At the HSE06 hybrid DFT level, a complex of a substitutional Sr impurity at the La site and an O vacancy in rhombohedral perovskite AlLaO₃ (remark: a level of Sr_La–v_O may be missing) shows an Eb (positive = bound) for Sr_La (q = -1) + V_O (q = +2) → (Sr_La-V_O) (q = +1) of 0.39 eV, an Eb (positive = bound) for Sr_La (q = -1) + V_O (q = +1) → (Sr_La-V_O) (q = 0) of 0.17 eV and an Eb (positive = bound) for Sr_La (q = -1) + V_O (q = 0) → (Sr_La-V_O) (q = -1) of -0.08 eV.